Ca3Mg4(0001) surface (P6_3/m), t_film = 5.4 Å by LDA -> work function 2.09 eV
Y3PtPd2Sn3(10-10) surface (P-62m), t_film = 19.3 Å by HSE06 -> work function 3.13 eV
WV2O6 (P42/mnm), (100) surface, 9.3 Å film by SOGGA -> work function 5.16 eV
Zr2Zn3 (Fdd2), (100) surface, 9.3 Å film by optPBE-vdW -> work function 3.91 eV
Pd5In2Ge(100) surface (Pbam), t_film = 14.0 Å by HSE06 -> work function 4.36 eV
Sc4TiSb5, thin (001)-oriented layer, parent-cubic {100} orientation, thickness of about 14 Å, with replacement of the outermost scandium by yttrium by WC -> work function 3.87 eV
Sr2Ti2Bi2OF2(100) surface (I4/mmm), t_film = 8.1 Å by HSE06 (remark: doubtful: this k-mesh is coarse for a metal) -> work function 2.27 eV
TaMoN(101) surface (P4/nmm), t_film = 8.6 Å by PBEsol -> work function 4.62 eV